Computed values

* monoclinic Mg₃Se₂S in Pm: AM05 (remark: doubtful: it includes the strain energy of another functional's geometry) energy relative to the composition-weighted average of MgSe and MgS in their R3m forms 6.193 meV per atom
* Mg3SeS2 in Pm: DFT (LDA) (remark: doubtful: it includes the strain energy of another functional's geometry) energy relative to the composition-weighted average of MgSe and MgS in their R3m forms 6.749 meV per atom